Simulation summary

RPBE//rev-vdW-DF2 run on elementary step Ru(C2H5)Cl(CO)3* → Ru(C2H4)Cl(CO)3* + H* at the Al/Ru-terminated (110) surface of RuAl (remark: this method puts whole depositions too far uphill; a ligand is bound by another atom than usual) finished: energy change of the surface reaction, each species adsorbed on its own = -0.20 eV
DFT (r2SCAN) run on monoclinic ZrO2 in P21/c, C on O's site next to Si on Zr's site, in its lowest form at each charge (remark: not checked against measurements) finished: defect relaxation volume in charge state -2 at EF = E_VBM = 12.5 Å3, relaxation volume ΔV_rel of the -2 charge state, Fermi energy at the conduction band edge = 12.3 Å3, change in formation energy per unit tensile biaxial strain in the (001) plane for charge state -2 with the Fermi level at the valence band maximum = -16 meV/%, strain sensitivity of the charged-state formation energy at the VBM, q = -2, uniaxial tensile stress along [100], signed per unit tensile strain = -128 meV/%
DD-PBE0 on HSE06 geometries run on zinc-blende gallium arsenide, silicon atom occupying an arsenic lattice site next to a gallium-on-arsenic antisite defect, charge 0, spin 1/2, about C1 symmetry, nucleus: As with 4 Ga at 2.45 to 2.47 Å, 4.04 Å from the atom with the most spin (remark: sensitive to the k-mesh) finished: ⁷⁵As nuclear quadrupole coupling constant = 14.4 MHz, atomic spin population (Voronoi partitioning) = 0.057 electrons
DFT (r2SCAN) run on HfZrO4 (HZO) in Pc, monoclinic, hydrogen at an interstitial site next to a tantalum atom occupying a hafnium lattice site, net spin 1 μB at charge -1 and 0 μB at charge -2, in a metastable form at charge -1 (remark: such barriers missed their lab check, and real ones can be far lower) finished: classical barrier to electron trapping by the defect in charge state -1, from configuration-coordinate curves = 0.05 eV, Marcus electron-capture barrier, q = -1 = 0.05 eV
r²SCAN on HSE06 geometries run on diamond cubic silicon in Fd-3m, cubic, oxygen at an interstitial site next to substitutional tellurium, charge +1, spin 1/2, about Cs symmetry, nucleus: Te with 4 Si at 2.58 to 2.68 Å, part of the defect, 2.68 Å from the atom with the most spin (remark: probably depends on the cell's size) finished: atomic spin population (Voronoi partitioning) = 0.013 electrons
harmonic transition-state theory on r²SCAN+rVV10//rev-vdW-DF2 run on the reaction CH* → C* + H* on Co/Si-terminated CoSi(100) precovered with 15.4 Si per nm², 1.17 nm² cell (remark: the same calculation in rev-vdW-DF2 missed its lab check on clean surfaces' barriers; the slab's lower magnetic state isn't used) finished: log10(kf/s⁻¹) at 200 °C = -8.7, log10(kf/s⁻¹) at 300 °C = -4.8, log10(kf/s⁻¹) at 400 °C = -2.1
HSE06 on r²SCAN geometries run on In-Ga-O in the amorphous phase (In:Ga at. ratio 1:1), 36 In atoms, defect-free, quenched sample 7 (remark: such values missed their lab check, which had only other elements; a learned potential made the glass) finished: avg. ¹¹⁵In QCC magnitude (C_Q, all sites) = 229 MHz, average magnitude of C_Q(¹¹⁵In) for the 16 In atoms bonded to 5 O = 240 MHz, average magnitude of C_Q(¹¹⁵In) for the 19 In atoms bonded to 6 O = 213 MHz
DFT (r2SCAN) run on SiC (silicon carbide) in P63mc, hexagonal, Ni_i at the 90° Si-core Shockley partial in the basal plane, 4H polytype, Burgers vector 1/3⟨1-100⟩, line along ⟨11-20⟩, glide plane (0001), core structure: glide set, with the single-period reconstruction, one defect per 12.3 Å of line finished: Ni nearest-neighbour distance at the dislocation core (q = 0) = 1.99 Å, Löwdin charge on Ni at the dislocation core in charge state 0 = 0.64 e, distance of the lowest-energy site from the dislocation core centre, charge state 0 = 0.7 Å, excess Voronoi volume of its most stable site in the clean dislocation core, for charge state 0 = 9.3 %
binary-encounter-Bethe (BEB) theory on G0W0 levels//ωB97X-D3(BJ) run on gaseous GeMe3(OMe), name: methoxytrimethylgermane (remark: this method missed its lab check) finished: maximum of the total ionization cross section σ_ion(E) for electron collisions = 18.0 Å²
r²SCAN-D4//ωB97X-D3(BJ) run on gas-phase ion-pair formation e⁻ + Sb(SiMe3)Cl2 → SbCl2⁻ + SiMe3⁺ + e⁻ (remark: not checked against measurements; a ground state's spin is unsure) finished: minimum energy thermochemically required for the reaction at 0 K = 6.94 eV
PBE0-D3(BJ)//ωB97X-D3(BJ) run on gas-phase dissociative ionization e⁻ + MnCp(CO)(PH3) → MnCp(PH3) + CO⁺ + 2 e⁻ (remark: not checked against measurements; a ground state's spin is unsure) finished: minimum energy thermochemically required for the reaction at 0 K = 15.23 eV
HSE06 ΔSCF run on Hf0.5Zr0.5O2 on SiO2/Si(001), Hf atom (bonded to 5 O at 1.98 to 2.48 Å; 1.9 Å from the defect's centre; 0.8 Å into the amorphous SiO2 from the SiO2/Hf0.5Zr0.5O2 interface nearest the channel's lower face) at an O vacancy (charge 0; 0.1 Å into the amorphous SiO2 from the SiO2/Hf0.5Zr0.5O2 interface nearest the channel's lower face) in a stack (remark: atoms' shifts narrowly missed their lab check; one small model of the interface; a final state kept from drawing electrons into an empty level; the frozen core made Hf's shifts 21% too large in test molecules; includes this model's interface dipole) finished: Hf 4f CLS vs. mean BE inside defect-free a-Hf0.5Zr0.5O2 = -0.65 eV